First-principles data

Compound	Space group	Case	Method	Remark	Result
silicon (Si)	Fd-3m, #227	ordered alloy with selenium at a site fraction x = 1/16 on the silicon sublattice, charge-neutral Si15Se cell with F-43m symmetry, under [111] uniaxial tensile stress, remaining stresses zero	r²SCAN	the structure may change to another form before the highest stress	lateral strain in the [1-10] direction at 4.4% elongation -1.3 %; lateral strain in the [1-10] direction at 4.7% elongation -1.3 %; lateral strain in the [1-10] direction at 5% elongation -1.4 %; lateral strain in the [1-10] direction at 7.5% elongation -1.7 %; lateral strain in the [1-10] direction at 10% elongation -2.0 %; lateral strain in the [1-10] direction at 12.5% elongation -2.3 %
cubic indium phosphide (InP)	F-43m, #216	under uniaxial tension along [221], all other stress components relaxed	r²SCAN	-	lateral strain in the [1-10] direction at 1% elongation -0.1 %; lateral strain in the [1-10] direction at 2.5% elongation -0.1 %; lateral strain in the [1-10] direction at 5% elongation -0.3 %; lateral strain in the [1-10] direction at 7.5% elongation -0.3 %; lateral strain in the [1-10] direction at 10% elongation -0.4 %; lateral strain in the [1-10] direction at 12.5% elongation -0.3 %
cubic iridium (Ir)	Fm-3m, #225	relaxed [111] tensile loading at a fixed hydrostatic pressure of −2 GPa, stress and strain measured from equilibrium at that pressure	r²SCAN	past the first instability in r2SCAN	lateral strain in the [1-10] direction at 7.5% elongation -1.2 %; lateral strain in the [1-10] direction at 10% elongation -1.5 %; lateral strain in the [1-10] direction at 12.5% elongation -1.8 %; lateral strain in the [1-10] direction at 15% elongation -2.2 %; lateral strain in the [1-10] direction at 17.5% elongation -2.5 %; lateral strain in the [1-10] direction at 20% elongation -2.8 %
cubic aluminum (Al)	Fm-3m, #225	under [110] uniaxial compressive stress	r²SCAN	-	lateral strain ε_lat parallel to [001] at 0.8% axial shortening 0.3 %; lateral strain ε_lat parallel to [001] at 2% axial shortening 0.8 %; lateral strain ε_lat parallel to [001] at 4% axial shortening 1.5 %; lateral strain ε_lat parallel to [001] at 6% axial shortening 2.2 %; lateral strain ε_lat parallel to [001] at 8% axial shortening 3.0 %; lateral strain ε_lat parallel to [001] at 10% axial shortening 3.8 %
aluminum nitride (AlN)	P6_3mc, #186	ordered alloy with yttrium at a site fraction x = 1/6 on the aluminum sublattice, wurtzite, charge-neutral Al5YN6 supercell, space group P31m, uniaxial tension along [0001], other stress components relaxed	r²SCAN	-	lateral strain ε_lat normal to the plane containing the load axis and [2-1-10] at 1% longitudinal tensile strain -0.2 %; lateral strain ε_lat normal to the plane containing the load axis and [2-1-10] at 2.5% longitudinal tensile strain -0.5 %; lateral strain ε_lat normal to the plane containing the load axis and [2-1-10] at 5% longitudinal tensile strain -1.0 %; lateral strain ε_lat normal to the plane containing the load axis and [2-1-10] at 7.5% longitudinal tensile strain -1.4 %; lateral strain ε_lat normal to the plane containing the load axis and [2-1-10] at 10% longitudinal tensile strain -1.7 %; lateral strain ε_lat normal to the plane containing the load axis and [2-1-10] at 12.5% longitudinal tensile strain -2.0 %
cubic nickel monoaluminide (NiAl)	Pm-3m, #221	uniaxial tension along [100] superimposed on a constant hydrostatic pressure of 4 GPa, other stress components relaxed, stress and strain relative to the hydrostatic state	r²SCAN	-	lateral strain ε_lat normal to the plane containing the load axis and [010] at 15% longitudinal tensile strain -5.6 %; lateral strain ε_lat normal to the plane containing the load axis and [010] at 17.5% longitudinal tensile strain -6.4 %; lateral strain ε_lat normal to the plane containing the load axis and [010] at 20% longitudinal tensile strain -7.2 %; lateral strain ε_lat normal to the plane containing the load axis and [010] at 22.5% longitudinal tensile strain -8.0 %; lateral strain ε_lat normal to the plane containing the load axis and [010] at 25% longitudinal tensile strain -8.6 %; lateral strain ε_lat normal to the plane containing the load axis and [010] at 27.5% longitudinal tensile strain -9.2 %
cubic copper (Cu)	Fm-3m, #225	under [100] uniaxial compressive stress	r²SCAN	-	ε_trans (⊥ load, ⊥ [010]) at ε_axial = −8% 4.0 %; ε_trans (⊥ load, ⊥ [010]) at ε_axial = −8.3% 4.2 %; ε_trans (⊥ load, ⊥ [010]) at ε_axial = −8.6% 4.4 %; ε_trans (⊥ load, ⊥ [010]) at ε_axial = −10% 5.2 %; ε_trans (⊥ load, ⊥ [010]) at ε_axial = −12% 6.5 %
Ga2O3	C2/m	β-gallia-type structure, axes b < c < a, β = 104°, in tension along [010], other stresses relaxed	r²SCAN	-	lateral strain in the [100] direction at 1% elongation -0.5 %; lateral strain in the [100] direction at 2.5% elongation -1.3 %; lateral strain in the [100] direction at 5% elongation -2.6 %; lateral strain in the [100] direction at 7.5% elongation -3.9 %
Ge	Fd-3m	under a constant hydrostatic pressure of 4 GPa, in tension along [100], other stresses relaxed, stress and strain counted from the hydrostatic state	r²SCAN	-	lateral strain ε_lat normal to the plane containing the load axis and [010] at 15% longitudinal tensile strain -3.2 %; lateral strain ε_lat normal to the plane containing the load axis and [010] at 17.5% longitudinal tensile strain -3.6 %; lateral strain ε_lat normal to the plane containing the load axis and [010] at 20% longitudinal tensile strain -4.1 %; lateral strain ε_lat normal to the plane containing the load axis and [010] at 22.5% longitudinal tensile strain -4.6 %; lateral strain ε_lat normal to the plane containing the load axis and [010] at 25% longitudinal tensile strain -5.2 %; lateral strain ε_lat normal to the plane containing the load axis and [010] at 27.5% longitudinal tensile strain -6.2 %
cubic rhodium metal (Rh)	Fm-3m, #225	uniaxial tension along [100] superimposed on a constant hydrostatic pressure of 4 GPa, other stress components relaxed, stress and strain relative to the hydrostatic state	r²SCAN	run without spin, though a magnetic state lies lower at the highest stress	lateral strain ε_lat normal to the plane containing the load axis and [010] at 1% longitudinal tensile strain -0.3 %; lateral strain ε_lat normal to the plane containing the load axis and [010] at 2.5% longitudinal tensile strain -0.7 %; lateral strain ε_lat normal to the plane containing the load axis and [010] at 5% longitudinal tensile strain -1.4 %; lateral strain ε_lat normal to the plane containing the load axis and [010] at 7.5% longitudinal tensile strain -2.0 %; lateral strain ε_lat normal to the plane containing the load axis and [010] at 10% longitudinal tensile strain -2.5 %
TiN	Fm-3m	in compression along [100], other stresses relaxed	r²SCAN	-	ε_trans (⊥ load, ⊥ [010]) at ε_axial = −0.8% 0.1 %; ε_trans (⊥ load, ⊥ [010]) at ε_axial = −2% 0.4 %; ε_trans (⊥ load, ⊥ [010]) at ε_axial = −4% 0.8 %; ε_trans (⊥ load, ⊥ [010]) at ε_axial = −6% 1.3 %; ε_trans (⊥ load, ⊥ [010]) at ε_axial = −8% 1.7 %; ε_trans (⊥ load, ⊥ [010]) at ε_axial = −10% 2.3 %
cubic niobium (Nb)	Im-3m, #229	under uniaxial tension along [110], all other stress components relaxed	r²SCAN	the structure may change to another form before the highest stress; past the first instability in r2SCAN	lateral strain ε_lat normal to the plane containing the load axis and [001] at 30% longitudinal tensile strain -6.9 %; lateral strain ε_lat normal to the plane containing the load axis and [001] at 32.5% longitudinal tensile strain -6.9 %; lateral strain ε_lat normal to the plane containing the load axis and [001] at 35% longitudinal tensile strain -7.0 %; lateral strain ε_lat normal to the plane containing the load axis and [001] at 37.5% longitudinal tensile strain -7.0 %; lateral strain ε_lat normal to the plane containing the load axis and [001] at 40% longitudinal tensile strain -7.1 %; lateral strain ε_lat normal to the plane containing the load axis and [001] at 42.5% longitudinal tensile strain -7.1 %
cubic indium antimonide (InSb)	F-43m, #216	under uniaxial tension along [110], all other stress components relaxed	r²SCAN	-	lateral strain ε_lat normal to the plane containing the load axis and [001] at 1% longitudinal tensile strain -0.1 %; lateral strain ε_lat normal to the plane containing the load axis and [001] at 2.5% longitudinal tensile strain 0.0 %; lateral strain ε_lat normal to the plane containing the load axis and [001] at 5% longitudinal tensile strain -0.1 %; lateral strain ε_lat normal to the plane containing the load axis and [001] at 7.5% longitudinal tensile strain 0.0 %; lateral strain ε_lat normal to the plane containing the load axis and [001] at 10% longitudinal tensile strain 0.0 %; lateral strain ε_lat normal to the plane containing the load axis and [001] at 12.5% longitudinal tensile strain 0.1 %
cubic cobalt disilicide (CoSi2)	Fm-3m, #225	fluorite structure, uniaxial tension along [110], all other stress components relaxed	r²SCAN	past the first instability in r2SCAN	lateral strain in the [001] direction at 15% elongation -4.8 %; lateral strain in the [001] direction at 16.2% elongation -4.7 %; lateral strain in the [001] direction at 16.9% elongation -3.3 %; lateral strain in the [001] direction at 17.2% elongation -2.8 %; lateral strain in the [001] direction at 17.5% elongation 3.6 %
cubic boron arsenide (BAs)	F-43m, #216	under uniaxial tension along [110], all other stress components relaxed	r²SCAN	-	lateral strain in the [001] direction at 30% elongation -9.5 %
LiNbO3	R3c	LiNbO3-type structure, in tension along [10-11], other stresses relaxed	r²SCAN	the structure may change to another form before the highest stress; past the first instability in r2SCAN	lateral strain ε_lat normal to the plane containing the load axis and [-12-10] at 10% longitudinal tensile strain -1.8 %; lateral strain ε_lat normal to the plane containing the load axis and [-12-10] at 11.2% longitudinal tensile strain -1.7 %; lateral strain ε_lat normal to the plane containing the load axis and [-12-10] at 12.5% longitudinal tensile strain -1.5 %; lateral strain ε_lat normal to the plane containing the load axis and [-12-10] at 15% longitudinal tensile strain -1.6 %; lateral strain ε_lat normal to the plane containing the load axis and [-12-10] at 17.5% longitudinal tensile strain -1.7 %; lateral strain ε_lat normal to the plane containing the load axis and [-12-10] at 20% longitudinal tensile strain -2.1 %
gallium arsenide (GaAs)	F-43m, #216	ordered alloy with carbon at a site fraction x = 1/8 on the gallium sublattice, charge-neutral Ga7CAs8 cell with F-43m symmetry, under [111] uniaxial tensile stress, remaining stresses zero	r²SCAN	run without spin, though a magnetic state lies lower at the highest stress	lateral strain ε_lat normal to the plane containing the load axis and [1-10] at 10.6% longitudinal tensile strain -1.8 %; lateral strain ε_lat normal to the plane containing the load axis and [1-10] at 11.2% longitudinal tensile strain -1.8 %
GaN	P63mc	ordered alloy with Sc on 1 of 6 Ga sites, wurtzite structure, neutral Ga5ScN6 cell of symmetry P31m, in tension along [0001], other stresses relaxed	r²SCAN	-	lateral strain ε_lat normal to the plane containing the load axis and [2-1-10] at 1% longitudinal tensile strain -0.2 %; lateral strain ε_lat normal to the plane containing the load axis and [2-1-10] at 2.5% longitudinal tensile strain -0.6 %; lateral strain ε_lat normal to the plane containing the load axis and [2-1-10] at 5% longitudinal tensile strain -1.1 %; lateral strain ε_lat normal to the plane containing the load axis and [2-1-10] at 7.5% longitudinal tensile strain -1.5 %; lateral strain ε_lat normal to the plane containing the load axis and [2-1-10] at 10% longitudinal tensile strain -1.8 %; lateral strain ε_lat normal to the plane containing the load axis and [2-1-10] at 12.5% longitudinal tensile strain -2.0 %
Al2O3	R-3c	corundum-type structure, in tension along [10-10], other stresses relaxed	r²SCAN	-	lateral strain in the [-12-10] direction at 10.8% elongation -3.8 %; lateral strain in the [-12-10] direction at 12.5% elongation -4.7 %
hexagonal ruthenium (Ru)	P6_3/mmc, #194	under uniaxial tension along [10-10], all other stress components relaxed	r²SCAN	-	lateral strain in the [-12-10] direction at 15% elongation -2.1 %; lateral strain in the [-12-10] direction at 17.5% elongation -2.2 %; lateral strain in the [-12-10] direction at 20% elongation -2.1 %
tetragonal molybdenum disilicide (MoSi2)	I4/mmm, #139	C11b structure, [100] tension at a constant hydrostatic pressure of 8 GPa, other stress components relaxed, stress and strain relative to the hydrostatic state	r²SCAN	-	lateral strain in the [010] direction at 1% elongation -0.3 %; lateral strain in the [010] direction at 2.5% elongation -0.7 %; lateral strain in the [010] direction at 5% elongation -1.3 %; lateral strain in the [010] direction at 7.5% elongation -1.8 %; lateral strain in the [010] direction at 10% elongation -2.4 %; lateral strain in the [010] direction at 12.5% elongation -3.0 %
WSi2	I4/mmm	C11b structure, under a constant hydrostatic tension of 2 GPa, in tension along [100], other stresses relaxed, stress and strain counted from the hydrostatic state	r²SCAN	past the first instability in r2SCAN	lateral strain in the [010] direction at 15% elongation -3.4 %; lateral strain in the [010] direction at 15.6% elongation -3.7 %; lateral strain in the [010] direction at 16.2% elongation -4.0 %; lateral strain in the [010] direction at 16.9% elongation -4.5 %; lateral strain in the [010] direction at 17.5% elongation -5.1 %
trigonal silica (SiO2)	P3_121, #152	α-quartz structure, uniaxial tension along [2-1-10], all other stress components relaxed	r²SCAN	-	lateral strain ε_lat normal to the plane containing the load axis and [01-10] at 1% longitudinal tensile strain -0.1 %; lateral strain ε_lat normal to the plane containing the load axis and [01-10] at 2.5% longitudinal tensile strain -0.3 %; lateral strain ε_lat normal to the plane containing the load axis and [01-10] at 5% longitudinal tensile strain -0.9 %; lateral strain ε_lat normal to the plane containing the load axis and [01-10] at 7.5% longitudinal tensile strain -1.7 %; lateral strain ε_lat normal to the plane containing the load axis and [01-10] at 10% longitudinal tensile strain -2.8 %; lateral strain ε_lat normal to the plane containing the load axis and [01-10] at 12.5% longitudinal tensile strain -3.9 %
cubic carbon (C)	Fd-3m, #227	under uniaxial tension along [210], all other stress components relaxed	r²SCAN	-	lateral strain in the [001] direction at 1% elongation -0.1 %; lateral strain in the [001] direction at 2.5% elongation -0.2 %; lateral strain in the [001] direction at 5% elongation -0.4 %; lateral strain in the [001] direction at 7.5% elongation -0.6 %; lateral strain in the [001] direction at 10% elongation -0.8 %; lateral strain in the [001] direction at 12.5% elongation -0.9 %
cubic cadmium telluride (CdTe)	F-43m, #216	under uniaxial tension along [111], all other stress components relaxed	r²SCAN	-	lateral strain ε_lat normal to the plane containing the load axis and [1-10] at 1% longitudinal tensile strain -0.3 %; lateral strain ε_lat normal to the plane containing the load axis and [1-10] at 2.5% longitudinal tensile strain -0.7 %; lateral strain ε_lat normal to the plane containing the load axis and [1-10] at 5% longitudinal tensile strain -1.3 %; lateral strain ε_lat normal to the plane containing the load axis and [1-10] at 7.5% longitudinal tensile strain -1.9 %; lateral strain ε_lat normal to the plane containing the load axis and [1-10] at 10% longitudinal tensile strain -2.4 %; lateral strain ε_lat normal to the plane containing the load axis and [1-10] at 12.5% longitudinal tensile strain -2.8 %
cubic tungsten (W)	Im-3m, #229	under [110] uniaxial compressive stress	r²SCAN	-	lateral strain ε_lat parallel to [001] at 0.8% axial shortening 0.2 %; lateral strain ε_lat parallel to [001] at 2% axial shortening 0.5 %; lateral strain ε_lat parallel to [001] at 4% axial shortening 1.2 %; lateral strain ε_lat parallel to [001] at 6% axial shortening 2.1 %; lateral strain ε_lat parallel to [001] at 8% axial shortening 3.2 %; lateral strain ε_lat parallel to [001] at 10% axial shortening 4.8 %
cubic aluminum arsenide (AlAs)	F-43m, #216	under uniaxial tension along [110], all other stress components relaxed	r²SCAN	-	lateral strain in the [001] direction at 28.1% elongation -17.5 %; lateral strain in the [001] direction at 28.7% elongation -18.2 %; lateral strain in the [001] direction at 29.4% elongation -18.9 %; lateral strain in the [001] direction at 30% elongation -19.5 %; lateral strain in the [001] direction at 31.2% elongation -21.3 %
hexagonal tantalum nitride (TaN)	P-6m2, #187	WC structure, under uniaxial compressive stress along [10-10]	r²SCAN	-	lateral strain ε_lat parallel to [-12-10] at 0.8% axial shortening 0.2 %; lateral strain ε_lat parallel to [-12-10] at 2% axial shortening 0.6 %; lateral strain ε_lat parallel to [-12-10] at 4% axial shortening 1.2 %; lateral strain ε_lat parallel to [-12-10] at 6% axial shortening 1.9 %; lateral strain ε_lat parallel to [-12-10] at 8% axial shortening 2.7 %; lateral strain ε_lat parallel to [-12-10] at 10% axial shortening 3.7 %